Calculated properties

SrCaTe2 (P4/mmm) by PBEsol => minimum optical phonon frequency ω_min at the Γ point (imaginary modes negative) 49.03 1/cm, directionally averaged lattice thermal conductivity κL at room temperature 6.746 W/m·K, in-plane (⊥ c) lattice thermal conductivity at room temperature 6.838 W/m·K, lattice thermal conductivity parallel to c (300 K) 6.563 W/m·K, average lattice thermal conductivity of the isotopically pure crystal at room temperature 6.887 W/m·K